Simulation summary

We ran DFT (PBEsol) on La2PdGe2 [C2/m] and found that its θD from the mean sound velocity is 218.6 K. We ran MACE-MPA-0 (machine-learned potential) on KSeO4 [P-1] and found that its θD from the mean sound velocity is 219.6 K. We ran DFT (PBEsol) on Y6BiSe5 [C2/m] and found that its θD from the mean sound velocity is 276.1 K. When Cd3AlGa2Bi3Te3 [Cm] is calculated with DFT (r2SCAN), the θD from the mean sound velocity is 181.4 K. When RbK2Br3 [P1] is calculated with DFT (r2SCAN), the θD from the mean sound velocity is 154.9 K. When Lu2AuCu [Pmc21] is calculated with DFT (r2SCAN), the θD from the mean sound velocity is 188.8 K. We ran DFT (PBEsol) on Mg5S3Te2 [Immm] and found that its θD from the mean sound velocity is 399.6 K. We ran DFT (PBEsol) on Cd2HgS2Se [Cmc21] and found that its θD from the mean sound velocity is 184.1 K. When Bi4SnSiO10 [Cm] is calculated with MACE-MPA-0 (machine-learned potential), the θD from the mean sound velocity is 286.5 K. We ran PET-OMat-S (machine-learned potential) on Mo2Co3Pt4 [C2/m] and found that its θD from the mean sound velocity is 363.9 K. We ran DFT (r2SCAN) on TiV2WSi2 [Pm] and found that its θD from the mean sound velocity is 378.2 K. When KRb2Sn2Cl8 [P-1] is calculated with MACE-MPA-0 (machine-learned potential), the θD from the mean sound velocity is 142.3 K.